Simulation summary

Li$_{3}$OsO$_{4}$ (C2/m, #12), (0 1 0) surface, film 5.8 angstroms in thickness by HSE06 (remark: not the ground state) -> calculated electronic band gap 2.04 eV
VWAsP (Pmn21), (010) surface, 11.4 Å film by PBEsol+DMFT -> calculated electronic band gap 0.00 eV
Al$_{3}$PAs$_{2}$ (Imm2, #44), (0 1 0) surface, film 6.0 angstroms in thickness by PBE0@PBE -> calculated electronic band gap 1.84 eV
MgIn$_{3}$Sn$_{2}$, (010)-oriented film, ≈14-Å-thick layer with the outermost Sn substituted by Ge, indices in the ordered crystal's lattice basis by PBEsol -> calculated electronic band gap 0.00 eV
Cu$_{2}$CoBr$_{4}$ (I-42m, #121), (1 0 1) surface, film 4.9 angstroms in thickness by HSE06 -> calculated electronic band gap 2.95 eV
GaAlPSb (Cm, #8) by HISS -> calculated electronic band gap 1.21 eV
SrZn$_{2}$Al$_{5}$ (Immm, #71) by HSE06 -> calculated electronic band gap 0.00 eV
YAgCuIn (F-43m, #216), (1 1 0) surface, film 9.5 angstroms in thickness by LDA -> calculated electronic band gap 0.00 eV
SrCaPtAl (R3m, #160), (11-20) surface, film 6.5 angstroms in thickness by LDA -> calculated electronic band gap 0.00 eV
Ta$_{5}$W$_{4}$Al (P4/mmm, #123), (1 1 0) surface, film 9.2 angstroms in thickness by GAM -> calculated electronic band gap 0.00 eV
InAl$_{2}$Ga$_{2}$BP$_{6}$ (Cm, #8) by LAK -> calculated electronic band gap 1.25 eV
Rh$_{2}$PdSn (I4/mmm, #139), (1 0 0) surface, film 4.1 angstroms in thickness by PBEsol -> calculated electronic band gap 0.00 eV